{"formula": "Sc3Au4Zn2", "sg": "Amm2", "xc": "r²SCAN", "shear modulus μ [GPa]": 30, "elastic modulus (E) [GPa]": 82}
{"formula": "Hf9W4As", "sg": "P6_3/mmc", "xc": "PBEsol+DMFT at 600 K with a fixed double counting, paramagnetic", "paramagnetic DMFT band gap [eV]": 0.0, "DFT+DMFT mass enhancement factor": 1.02, "DMFT electronic specific heat coefficient per formula unit [mJ/(mol K²)]": 20.4, "DMFT instantaneous local magnetic moment [Bohr magnetons]": 1.733, "long-time local moment from DMFT [Bohr magnetons]": 0.09}
{"formula": "RbLiO", "sg": "Pnma", "xc": "diffusion Monte Carlo on cohesion (with LDA's fixed nodes)", "atomisation energy per atom calculated with diffusion QMC [eV per atom]": 3.33}
{"formula": "Sr3ZnAs2O9", "sg": "P-3m1", "xc": "HSE", "calculated band gap Eg [eV]": 1.0}
{"formula": "γ-TiH", "sg": "P4_2/mmc", "xc": "r²SCAN", "volume [Å3/atom]": 10}
{"formula": "LaTh2Si6", "sg": "I4_1/amd", "case": "(001) surface plane", "xc": "r²SCAN", "work function [eV]": 4.3}
{"formula": "SrNiF4", "sg": "Cmc2_1", "xc": "r2SCAN+U", "altermagnetic (AM) stabilisation energy ΔE = min(E_non-AM) − min(EAM) [meV per magnetic atom]": -23.8}
{"formula": "CaB2C6", "sg": "Amm2", "xc": "AFQMC on cohesion (with the RPA's size correction)", "AFQMC cohesive energy [eV per atom]": 6.712, "correlation fraction of the cohesive energy (E_coh^corr/E_coh) [%]": 27}